formula & system & theory & remark & total energy referenced to the bulk monoclinic (P21/c) crystal and isolated H2O molecules at T = 0 K [meV per cation] \\
\hline
Pbcn ZrO2 (111) slab in vacuum (5 cation layers) & planes indexed using lattice constants 5.0, 5.6, 5.2 Å, after adsorption of 4 H2O on each face of the 48 Å² cell & LDA on r²SCAN+rVV10 geometries & not checked against measurements; the Pbcn crystal isn't quite a minimum & 4.1 \\
a free-standing (100) film of 6 cation layers cut from monoclinic (P21/c) HfO2 & with 2 H2O taken up on each face per 27 Å² cell & HSE06 on r²SCAN+rVV10 geometries & not checked against measurements & -2.7 \\
a free-standing (112) film of 8 cation layers cut from tetragonal (P42/nmc) Hf0.5Zr0.5O2 & indexed on a 3.6 × 3.6 × 5.2 Å cell, Hf and Zr in alternate planes, with 3 H2O taken up on each face per 37 Å² cell & r²SCAN on r²SCAN+rVV10 geometries & not checked against measurements; it may have no barrier to the lower form; only metastable & 19.3 \\